Crystal & Symmetry & Case & Theory & Remark & Result & experimental value \\
\hline
Sn$_{4}$Pb$_{2}$SeTe$_{5}$ & P3m1 & - & DFT (LDA) & doubtful: the gap is so narrow that the bands may be crossed or inverted & calculated E$_{g}$ (direct) 0.085 eV & - \\
Sn$_{4}$PbTe$_{5}$ (tin lead telluride) & I4 & - & HISS & - & average electron effective mass 0.13 mₑ & - \\
Mo$_{3}$S$_{4}$Se$_{2}$ & P3m1 & lattice parameters set to Zr$_{3}$S$_{4}$Se$_{2}$ values & rVV10 & doubtful: two programs disagree under rVV10 & magnetic moment per atom 0.67 μB per atom & - \\
BaSeI & Immm & - & MVS & - & calculated E$_{g}$ (direct) 2.749 eV & - \\
AgGeSb & P6$_{3}$mc & lattice parameters set to NaGeSb values & DFT-r2SCAN & - & wavenumber of the lowest-lying optical phonon at the Brillouin zone centre (negative if imaginary) -32.72 cm^-1 & - \\
hexagonal diamond Si & P63/mmc & +0.5% uniaxial strain along [0001] & HSE12 & - & calculated E$_{g}$ (direct) 2.084 eV; E$_{strained}$ − E$_{unstrained}$ 0.325 meV atom⁻¹; uniaxial normal stress (compression negative) 1.109 GPa & unstrained Si (Fd-3m): smallest direct gap 3.37 eV (0 K, at Gamma point) \\
Mn$_{2}$InB$_{2}$ (manganese indium boride) & Cmmm & - & rVV10 & - & calculated electronic band gap 0.00 eV & - \\
CaPdO3 & Cmcm & - & PET-OMAD-S (machine-learned potential) & - & G$_{H}$ 77.82 GPa; Young's modulus (Voigt–Reuss–Hill average) 199.6 GPa; Poisson's ratio (Voigt–Reuss–Hill average) 0.282; longitudinal wave velocity of the polycrystalline aggregate 6.629 km s⁻¹; aggregate shear-wave velocity V$_{S}$ 3.651 km s⁻¹; elastic Debye temperature θ$_{D}$ 543.7 K & - \\
Cu3In2GaO6 & C2/m & - & DFT-PBEsol & - & volume 12.7 Å^3/atom & - \\
Ag$_{2}$CaPbCl$_{6}$ (silver calcium lead chloride) & R3 & - & DFT-PBEsol & - & static ε$_{r}$ 11.3 & - \\
InHCl & I4/mmm & - & HISS & - & volume 29.1 Å^3/atom & - \\
BeCd$_{2}$O$_{3}$ (beryllium cadmium oxide) & Imm2 & ε$_{biax}$ = -2.4% in the (001) plane & DFT-r2SCAN & - & calculated E$_{g}$ (direct) 0.903 eV & - \\
Ag-Sn compound Ag$_{5}$Sn & R32 & ε$_{biax}$ = +3.6% in the (10$\bar{1}$0) plane & DFT-PBEsol & without LO-TO splitting & highest Γ-point phonon frequency 144 cm^-1 & - \\
AcZn$_{2}$PN$_{4}$ & I$\bar{4}$2m & ε$_{biax}$ = +1.5% in the (100) plane & DFT-r2SCAN & - & calculated E$_{g}$ (direct) 2.111 eV & - \\
ZrMoNi$_{2}$Ge$_{4}$ (zirconium molybdenum nickel germanide) & P4mm & - & MACE-MPA-0 (machine-learned potential) & - & incompressibility 131 GPa & - \\
SrSnF$_{6}$ (strontium tin fluoride) & R$\bar{3}$m & - & DFT (LDA) & - & formation enthalpy -3.28 eV atom⁻¹ & - \\
Fe-Ga compound Fe$_{5}$Ga & Cmmm & - & N12 & - & magnetic moment per atom 1.75 μB per atom & - \\
YVS$_{4}$ (yttrium vanadium sulfide) & I4$_{1}$/a & - & DFT-PBEsol & without LO-TO splitting & highest Γ-point phonon frequency 461 cm^-1 & - \\
Mg-Pd-Al compound Mg$_{2}$Pd$_{2}$Al & Immm & - & PET-OMat-S (machine-learned potential) & - & volume 17.7 Å^3/atom & - \\
W-Zn compound W$_{3}$Zn & Pm$\bar{3}$n & lattice parameters set to Nb$_{3}$Zn values & HSEsol & - & electronic density of states near the Fermi level (within about 0.2 eV) 0.280 states/eV per atom & - \\
Li-Mg-La-Pd compound LiMgLaPd$_{2}$ & I$\bar{4}$m2 & - & DFT-HSE06 & - & electronic density of states near the Fermi level (within about 0.2 eV) 0.447 states/eV per atom & - \\
ZrNiSi$_{4}$ (zirconium nickel silicide) & R$\bar{3}$m & - & DFT-PBEsol & - & incompressibility 141 GPa & - \\
Rb$_{2}$SrCd$_{2}$S$_{4}$ (rubidium strontium cadmium sulfide) & C2/m & ε$_{biax}$ = -1% in the (001) plane & DD-RSH-CAM & - & calculated E$_{g}$ (direct) 3.676 eV & - \\
Sr6S5Se & C2/m & +2.25% biaxial strain in the (001) plane, other dimensions held & DFT-HSE06 & without LO-TO splitting & highest Γ-point phonon frequency 226 cm^-1 & - \\
La$_{2}$Ti$_{2}$O$_{7}$ (lanthanum titanium oxide) & C2/m & - & DFT-r2SCAN & doubtful & hole effective mass (harmonic mean over directions) 1.615 mₑ & - \\
Co$_{2}$Zn$_{2}$Si (cobalt zinc silicide) & P$\bar{3}$m1 & lattice parameters set to Co$_{2}$Al$_{2}$Si values & DFT-r2SCAN & - & mean distance to the closest neighbouring atom 2.355 angstrom; average Zn-site bond length (11 nearest neighbors) 2.627 angstrom & - \\
Ba-Cu compound BaCu$_{2}$ & P6/mmm & - & DFT (LDA) & without LO-TO splitting & highest Γ-point phonon frequency 174 cm^-1 & - \\
MgZnS$_{2}$ (magnesium zinc sulfide) & P3m1 & +2% axial strain in the [1$\bar{1}$00] direction & PBEsol+U & - & calculated E$_{g}$ (direct) 2.554 eV & - \\
CrCdInF$_{6}$ (chromium cadmium indium fluoride) & P312 & - & CAM-B3LYP & - & calculated electronic band gap 7.06 eV & - \\
Nb-Mo-Ag-Al compound Nb$_{3}$Mo$_{3}$AgAl & R3 & - & DFT-HSE06 & - & electronic density of states near the Fermi level (within about 0.2 eV) 0.729 states/eV per atom & - \\
F & Fmmm & external pressure of 3 GPa & r2SCAN+D3(BJ) & without LO-TO splitting & highest Γ-point phonon frequency 1031 cm^-1 & - \\
BaZrAs$_{2}$O$_{8}$ & C2/m & lattice parameters set to BaTiAs$_{2}$O$_{8}$ values & HSE06+BSE & - & binding energy E$_{b}$ of the lowest-energy direct exciton 0.991 eV; excitation energy of the lowest-lying bright excitonic state 5.046 eV; real part of the complex refractive index at 589 nm with excitonic effects 1.885 & - \\